Calculated properties

tungsten mononitride [P63mc, No. 186], (10-10)-oriented surface, 5.1 Å film | DFT-LDA | specific surface energy 1.72 J m-2
Ga5P3As2 [R3m], (11-20) surface, 4.0 Å film | GGA-PBE | specific surface energy 0.50 J m-2
In2GaP3 [Imm2, No. 44], (100)-oriented surface, 8.1 Å film | GGA-PBE (remark: doubtful: it includes the strain energy of another functional's geometry) | specific surface energy 0.60 J m-2
PdNi4 [C2/m, No. 12], (100)-oriented surface, 3.6 Å film | SevenNet-0 (machine-learned potential) | specific surface energy 1.74 J m-2
LiH [Fm-3m], (110) surface, 8.5 Å film | WC (remark: doubtful: it includes the strain energy of another functional's geometry) | specific surface energy 0.79 J m-2
hexagonal lithium peroxide [P63/mmc, No. 194], (11-20)-oriented surface, 6.3 Å film | MACE-MPA-0 (machine-learned potential) | specific surface energy 0.82 J m-2
NbPS [Immm, No. 71], (001)-oriented surface, 12.0 Å film | GGA-PBE | specific surface energy 1.15 J m-2
Pd2Pt4Ge3 [Amm2, No. 38], (010)-oriented surface, 11.6 Å film | AM05 (remark: doubtful: it includes the strain energy of another functional's geometry) | specific surface energy 1.67 J m-2
WC-type molybdenum mononitride, (11-20)-oriented surface, 10.0 Å film | GGA-PBE (remark: doubtful: it includes the strain energy of another functional's geometry) | specific surface energy 1.84 J m-2
Li3Sb [Pm-3m], (111) surface, 4.7 Å film | DFT-LDA | specific surface energy 0.44 J m-2
tetragonal silver gallium sulfide, (110)-oriented surface, 5.9 Å film | DFT-LDA | specific surface energy 0.56 J m-2
LuCuNI [P3m1, No. 156], (11-20)-oriented surface, 5.6 Å film | PBE+D3(BJ) | specific surface energy 1.06 J m-2
SrAl2Si2 [P-3m1], (10-11) surface, 6.5 Å film | r²SCAN (remark: doubtful: it includes the strain energy of another functional's geometry) | specific surface energy 0.65 J m-2
indium sulfide [R-3c, No. 167], (0001)-oriented surface, 11.9 Å film | PBEsol+D3(BJ) (remark: doubtful: it includes the strain energy of another functional's geometry) | specific surface energy 0.44 J m-2
tungsten diarsenide [C2/m, No. 12], (110)-oriented surface, 12.4 Å film | r²SCAN (remark: doubtful: it includes the strain energy of another functional's geometry) | specific surface energy 1.09 J m-2
β-LiPb, (110)-oriented surface, 22.7 Å film | r²SCAN (remark: doubtful: it includes the strain energy of another functional's geometry) | specific surface energy 0.49 J m-2
wurtzite aluminum phosphide [P63mc, No. 186], (10-10)-oriented surface, 16.7 Å film | PBE+D3 (remark: doubtful: it includes the strain energy of another functional's geometry) | specific surface energy 1.00 J m-2
rutile titanium dioxide, (101)-oriented surface, 5.0 Å film | PET-MAD-S 1.6 (machine-learned potential) | specific surface energy 1.08 J m-2; vs experiment: TiO2 (rutile, P42/mnm): mean surface energy = 2.2 J/m² (calorimetry)
lutetium nickel borocarbide [I4/mmm, No. 139], (100)-oriented surface, 5.1 Å film | MS2 (remark: doubtful: it includes the strain energy of another functional's geometry) | specific surface energy 2.61 J m-2
2H-GaCuO2 [P63/mmc, No. 194], (10-10)-oriented surface, 10.5 Å film | r2SCAN+D3(BJ)-ATM | specific surface energy 1.05 J m-2
GeSi2C2Sn [Cm], (010) surface, 3.4 Å film | r²SCAN (remark: doubtful: it includes the strain energy of another functional's geometry) | specific surface energy 0.89 J m-2
rock-salt TiC [Fm-3m], (001) surface, 12.9 Å film | GGA-PBE | specific surface energy 1.62 J m-2; vs experiment: TiC (Fm-3m): mean surface energy = 1.19 J/m² (polycrystal)
hcp silver, (0001)-oriented surface, 9.5 Å film | MS2 (remark: doubtful: it includes the strain energy of another functional's geometry) | specific surface energy 1.02 J m-2; vs experiment: Ag (Fm-3m): mean surface energy = 1.14 J/m² (crystal-vapor)
InScO3 [R3c, No. 161], (11-20)-oriented surface, 10.9 Å film | MACE-MPA-0 (machine-learned potential) | specific surface energy 1.32 J m-2